First-principles data

trigonal Zn<sub>5</sub>Mg<sub>3</sub>O<sub>8</sub> (space group P3m1), neutral O vacancy (site 7 of 8), 48-atom supercell by PBEsol → mean radial displacement of the defect's first coordination shell (positive outward) -0.230 Å, maximum change in position of a host atom 0.329 Å
Sn4S7Se (space group R3m), neutral Se-on-Sn antisite (next to 6 S), 24-atom cell by PBE → mean radial displacement of the defect's first coordination shell (positive outward) -0.034 Å, maximum change in position of a host atom 0.042 Å
rhombohedral AlInN<sub>2</sub> (space group R3m), neutral Al vacancy, 28-atom supercell by PBE → mean radial displacement of the defect's first coordination shell (positive outward) 0.386 Å, maximum change in position of a host atom 0.449 Å
WMoSe2Te2 (space group P3m1), neutral W-on-Se antisite (next to 3 W), 24-atom cell by rev-vdW-DF2 → mean radial displacement of the defect's first coordination shell (positive outward) -0.211 Å, maximum change in position of a host atom 0.213 Å
beta-Si3N4 (space group P63/m), neutral Si vacancy, 28-atom cell by r2SCAN → mean radial displacement of the defect's first coordination shell (positive outward) 0.132 Å, maximum change in position of a host atom 0.219 Å
trigonal GaIn<sub>3</sub>N<sub>4</sub> (space group P3m1), neutral N vacancy (site 3 of 4), 32-atom supercell by PBEsol → mean radial displacement of the defect's first coordination shell (positive outward) -0.004 Å, maximum change in position of a host atom 0.333 Å
rhombohedral Sn<sub>3</sub>Si<sub>2</sub> (space group R-3m), neutral Sn vacancy (site 3 of 3), 30-atom supercell by PBEsol → mean radial displacement of the defect's first coordination shell (positive outward) -0.566 Å, maximum change in position of a host atom 0.635 Å
cubic MoBaO<sub>3</sub>, neutral Ba-on-Mo antisite defect, 35-atom supercell by r2SCAN → mean radial displacement of the defect's first coordination shell (positive outward) 0.305 Å, maximum change in position of a host atom 0.308 Å
θ-Ga<sub>2</sub>Cu (space group P4/mmm), neutral Ga vacancy, 24-atom supercell by r2SCAN → mean radial displacement of the defect's first coordination shell (positive outward) -0.048 Å, maximum change in position of a host atom 0.121 Å
trigonal InGaCu<sub>2</sub>O<sub>4</sub> (space group P-3m1), neutral In vacancy, 32-atom supercell by PBEsol → mean radial displacement of the defect's first coordination shell (positive outward) 0.121 Å, maximum change in position of a host atom 0.230 Å
BaZrO3 (space group I4/mcm), neutral Zr vacancy, 30-atom cell by PBE → mean radial displacement of the defect's first coordination shell (positive outward) 0.097 Å, maximum change in position of a host atom 0.144 Å
monoclinic W<sub>2</sub>As<sub>3</sub> (space group C2/m), neutral As-on-W antisite defect (6-fold site), 30-atom supercell by PBEsol → mean radial displacement of the defect's first coordination shell (positive outward) 0.076 Å, maximum change in position of a host atom 0.380 Å
monoclinic Al<sub>3</sub>GaN<sub>4</sub> (space group Pm), neutral N vacancy (site 1 of 4), 32-atom supercell by PBEsol → mean radial displacement of the defect's first coordination shell (positive outward) -0.028 Å, maximum change in position of a host atom 0.056 Å
L12 Ni<sub>3</sub>Mn (space group Pm-3m), neutral Ni vacancy, 32-atom supercell by PBE → mean radial displacement of the defect's first coordination shell (positive outward) -0.020 Å, maximum change in position of a host atom 0.070 Å
rhombohedral Cu<sub>7</sub>AgO<sub>4</sub> (space group R-3m), neutral Cu vacancy (site 3 of 3), 24-atom supercell by r2SCAN → mean radial displacement of the defect's first coordination shell (positive outward) -0.112 Å, maximum change in position of a host atom 0.206 Å
orthorhombic FeMnP<sub>2</sub> (space group Pmn2<sub>1</sub>), neutral P-on-Mn antisite defect, 32-atom supercell by PBEsol → mean radial displacement of the defect's first coordination shell (positive outward) 0.104 Å, maximum change in position of a host atom 0.215 Å
monoclinic Ni<sub>3</sub>Co<sub>2</sub>Si<sub>10</sub> (space group C2/m), neutral Co vacancy, 45-atom supercell by PBE → mean radial displacement of the defect's first coordination shell (positive outward) -0.096 Å, maximum change in position of a host atom 0.181 Å
trigonal Al<sub>2</sub>BAs<sub>3</sub> (space group P3m1), neutral Al vacancy (site 1 of 2), 24-atom supercell by PBEsol → mean radial displacement of the defect's first coordination shell (positive outward) -0.287 Å, maximum change in position of a host atom 0.324 Å
trigonal AlIn<sub>5</sub>As<sub>6</sub> (space group P3m1), neutral In vacancy (site 5 of 5), 36-atom supercell by r2SCAN → mean radial displacement of the defect's first coordination shell (positive outward) -0.319 Å, maximum change in position of a host atom 0.369 Å
tetragonal Ru<sub>2</sub>BaP<sub>2</sub> (space group I4/mmm), neutral Ru vacancy, 25-atom supercell by PBEsol → mean radial displacement of the defect's first coordination shell (positive outward) -0.093 Å, maximum change in position of a host atom 0.105 Å
trigonal Al<sub>2</sub>YGe<sub>2</sub> (space group P-3m1), neutral Al-on-Y antisite defect, 30-atom supercell by PBEsol → mean radial displacement of the defect's first coordination shell (positive outward) -0.140 Å, maximum change in position of a host atom 0.142 Å
TaNbC2 (space group P-6m2), neutral C vacancy (next to 6 Nb), 32-atom cell by PBE → mean radial displacement of the defect's first coordination shell (positive outward) 0.076 Å, maximum change in position of a host atom 0.081 Å
monoclinic Pt<sub>4</sub>K<sub>2</sub>Se<sub>3</sub>S<sub>3</sub> (space group Cm), neutral Pt vacancy (site 3 of 3), 24-atom supercell by PBE → mean radial displacement of the defect's first coordination shell (positive outward) 0.249 Å, maximum change in position of a host atom 0.633 Å
orthorhombic Si<sub>6</sub>CGe<sub>5</sub> (space group Pmm2), neutral C vacancy, 48-atom supercell by PBE → mean radial displacement of the defect's first coordination shell (positive outward) -0.020 Å, maximum change in position of a host atom 0.353 Å